Simulation summary

RPBE//rev-vdW-DF2 run on loss of one H atom from adsorbed CH3CCH to the Rh(211) surface, leaving CH2CCH* and H* (remark: not checked against measurements) finished: ΔE of reaction with adsorbates at infinite separation = 0.10 eV
optB88-vdW//rev-vdW-DF2 run on the reaction CH3CC* → CH2CC* + H* on Co(0001) (remark: not checked against measurements) finished: ΔE of reaction with adsorbates at infinite separation = 0.32 eV
HSE06-D3(BJ)//r²SCAN+rVV10 run on amorphous SiO2 with 4.1 OH per 100 Å² of surface, reaction [C2H3O2]* + MoO2Cl2 → Cl* + [C2H3O2]MoO2Cl at a full inhibitor layer of acetic acid (bound by AcOH + OH* → C2H3O2* + H2O; 3.4 per nm²), surface cell area 1.45 nm² (remark: not checked against measurements; one patch of a glass that a learned potential made; the by-product is still bonded; the slab has a lower form) finished: E(intermediate with bound byproduct) − E(separated reactants) = 0.26 eV
rev-vdW-DF2//r²SCAN+rVV10 run on clean (100)-oriented TiN surface, reaction RuCp2 → C10H9Ru* + H* (by C-H scission, with the H going to the surface's N; RuCp2 = bis(cyclopentadienyl)ruthenium), surface cell area 1.16 nm² (remark: not checked against measurements) finished: reaction energy to the adsorbed products, relative to the separated reactants = 0.17 eV
rev-vdW-DF2 run on reaction step from MoF6* and SiH3* to MoF5* and SiH3F* on the Mo(110) facet (remark: this method puts whole depositions too far uphill; an adsorbed state has a lower form, perhaps behind a barrier) finished: ΔE of reaction with adsorbates at infinite separation = -2.07 eV
RPBE//rev-vdW-DF2 run on cleavage of the Hf–HN(CH3)2 bond in adsorbed Hf(HN(CH3)2)(NH2), yielding Hf(NH2)* + HN(CH3)2*, on Hf/N-terminated HfN(100) (remark: this method puts whole depositions too far uphill; the program warned about an electronic state) finished: ΔE of reaction with adsorbates at infinite separation = 0.41 eV
HSE06-D3(BJ)//r²SCAN+rVV10 run on silicon (100) surface in the 2×1 reconstruction with one fluorine atom at each end of every dimer, etch step (*Si)2(*SiF)SiF + HF(g) → (*Si)2SiF2 + *SiHF (HF breaking the Si-Si dimer bond; doped with P; P in place of a subsurface Si, two bonds from the site), cell area 1.18 nm² (remark: not checked against measurements; a state is metallic, and so sensitive to the k-mesh; for very heavy doping, and the dopant's effect is uncertain by about 0.1 eV; its electronic state is in doubt) finished: E_rxn (product minus isolated reactants) = -1.26 eV
r²SCAN+rVV10 run on amorphous Si3N4 surface with 4.3 NH2 nm⁻² and 4.3 NH nm⁻², reaction Mo(PhEt)2 → Mo(PhEt)* + PhEt (Mo(PhEt)2 = bis(ethylbenzene)molybdenum) at a full inhibitor layer of acetic acid (bound by AcOH + NH2* → C2H3O2* + NH3; 4.3 per nm²), less one molecule per cell,, surface cell area 1.16 nm² (remark: not checked against measurements; its edge-sharing tetrahedra may be unusually reactive; one patch of a glass that a learned potential made; other bonds change too; the slab has a lower form) finished: reaction energy between isolated reactants and isolated products = 0.68 eV
r²SCAN+rVV10//rev-vdW-DF2 run on the reaction Ru(Me-amd)2* → Ru(CH3NC(CH3)NCH2)(Me-amd)* + H* on Ru(0001), Me-amd: N,N'-dimethylacetamidinate (remark: this method puts whole depositions too far uphill) finished: ΔE of reaction with adsorbates at infinite separation = -0.47 eV
r²SCAN+rVV10//rev-vdW-DF2 run on reaction TiCpCl3* + SiI3* → TiCpCl2* + SiClI3* on Si-terminated TiSi(210) (axes b < c < a) (remark: this method puts whole depositions too far uphill; an adsorbate has partly split) finished: ΔE of reaction with adsorbates at infinite separation = 0.06 eV
r²SCAN+rVV10 run on clean copper (111) surface, reaction triazole → C2H2N3* + H* (by C-H scission; triazole = 1,2,4-triazole), surface cell area 0.88 nm² (remark: not checked against measurements) finished: reaction energy to the adsorbed products, relative to the separated reactants = -0.90 eV
r²SCAN+rVV10//rev-vdW-DF2 run on splitting of CH3N(C)CH2CHNC* into CH3N(C)CH2CH* + CN* on the mixed aluminum/cobalt-terminated CoAl(110) surface (remark: not checked against measurements; the energy of spin polarization is rev-vdW-DF2's; the program warned about an electronic state; the slab's lower magnetic state isn't used) finished: ΔE of reaction with adsorbates at infinite separation = -0.53 eV
optB88-vdW//rev-vdW-DF2 run on elementary step Al(C2H5)3F* → Al(C2H5)3* + F* on the Al-terminated (110) surface of γ-TiAl (remark: this method puts whole depositions too far uphill) finished: ΔE of reaction with adsorbates at infinite separation = 0.46 eV
r²SCAN+rVV10//rev-vdW-DF2 run on loss of one H atom from adsorbed CH3NHCH to the Ir(111) surface, leaving CH3NHC* and H* (remark: not checked against measurements) finished: ΔE of reaction with adsorbates at infinite separation = -0.25 eV
rev-vdW-DF2//r²SCAN+rVV10 run on OH-terminated a-MoO3 (4.1 OH/nm²) as a model for molybdenum native oxide, reaction O-H* + HfI4 → O-HfI3* + HI, surface cell area 1.46 nm² (remark: not checked against measurements; a structure isn't fully relaxed; one patch of a glass that a learned potential made) finished: reaction energy between isolated reactants and isolated products = -0.66 eV, by-product desorption energy = 0.43 eV
r²SCAN+rVV10//rev-vdW-DF2 run on N2* dissociation into 2 N* on the Si-terminated IrSi(011) surface (lattice parameters b < a < c) (remark: not checked against measurements) finished: ΔE of reaction with adsorbates at infinite separation = 1.61 eV
rev-vdW-DF2//r²SCAN+rVV10 run on amorphous Al2O3 with 7.2 OH per 100 Å² of surface, reaction Mo(CO)6 → Mo(CO)5* + CO at a full inhibitor layer of butylamine (bound by BuNH2 + OH* → C4H10N* + H2O; 3.6 per nm²), less one molecule per cell,, surface cell area 1.11 nm² (remark: not checked against measurements; one patch of a glass that a learned potential made; the slab has a lower form) finished: reaction energy to the adsorbed products, relative to the separated reactants = 0.62 eV
RPBE//rev-vdW-DF2 run on elementary step Ti(CH3)2* → Ti(CH2)(CH3)* + H* over the silicon-terminated (021) facet of C49-phase TiSi2 (axis convention a < c < b) (remark: this method puts whole depositions too far uphill; a bond is so stretched that an adsorbate may be little more than its pieces) finished: ΔE of reaction with adsorbates at infinite separation = -0.11 eV
RPBE//rev-vdW-DF2 run on the reaction HCl* + O* → OH* + Cl* on Al-terminated RuAl(100) (remark: not checked against measurements) finished: ΔE of reaction with adsorbates at infinite separation = -1.90 eV
rev-vdW-DF2 run on reaction HiPr-amd* → iPr-amd* + H* on Ni-terminated δ-Ni2Si(100) (axes b < a < c), HiPr-amd: N,N'-diisopropylacetamidine, iPr-amd: N,N'-diisopropylacetamidinate (remark: not checked against measurements) finished: ΔE of reaction with adsorbates at infinite separation = 0.02 eV
optB88-vdW//rev-vdW-DF2 run on dissociation of Mo(NH)(CO)3* into Mo(CO)3* and NH* on Mo/N-terminated β-Mo2N(001) (remark: this method puts whole depositions too far uphill) finished: ΔE of reaction with adsorbates at infinite separation = 0.12 eV
optB88-vdW//r²SCAN+rVV10 run on amorphous Si2N2O functionalized with NH2 at 1.7/nm², OH at 3.4/nm² and NH at 3.4/nm², reaction O-H* + SiH4 → O-SiH3* + H2, surface cell area 1.18 nm² (remark: not checked against measurements; its edge-sharing tetrahedra may be unusually reactive; one patch of a glass that a learned potential made; the slab has a lower form) finished: reaction energy between isolated reactants and isolated products = -1.07 eV
PBE0-D3(BJ) on r²SCAN+rVV10 geometries run on a-SiC:H with 42 at.% H (modeled as Si40C44H60), reaction Si-CH3 + H2 → Si-H + CH4 of one molecule with one Si-CH3 bond, site-averaged over 3 representative bonds (remark: the same calculation in r2SCAN+rVV10 missed its lab check on reaction energies; the glass is a bond-switching model) finished: overall reaction energy from the separated molecule and glass to the reacted glass and gaseous by-product (negative if exothermic) = -0.20 eV
rev-vdW-DF2 run on reaction MoH2(Cp)* → MoH2* + (Cp)* on Si-terminated tetragonal MoSi2(112) (remark: this method puts whole depositions too far uphill; the surface itself rearranges) finished: ΔE of reaction with adsorbates at infinite separation = 0.70 eV
RPBE//rev-vdW-DF2 run on dissociation of adsorbed Al(CH3)2BrCl into Al(CH3)2Cl* and Br* on Al-terminated Al3Ti(110) (remark: this method puts whole depositions too far uphill; an adsorbate has partly split) finished: ΔE of reaction with adsorbates at infinite separation = 0.26 eV
rev-vdW-DF2 run on reaction step from Zn(C2H5)* and WF6* to Zn(C2H5)F* and WF5* on the W(110) facet (remark: this method puts whole depositions too far uphill; an adsorbed state has a lower form, perhaps behind a barrier; an adsorbate has partly split) finished: ΔE of reaction with adsorbates at infinite separation = -1.81 eV
r²SCAN+rVV10 run on amorphous organosilicate dielectric (SiCOH) with a CH2 bridge fraction of 0.25 (model composition Si32C16O48H32), reaction Si-O + H2O → Si-OH + H-O of one molecule with one Si-O bond, at a typical Si–O–Si linkage of 144°, breaking bond 1.63 Å, target Si bonded to 4 O, leaving O to 2 Si (remark: this method missed its lab check on reaction energies; the glass is a bond-switching model) finished: ΔrE relative to the infinitely separated molecule and glass, negative if exoergic = 0.57 eV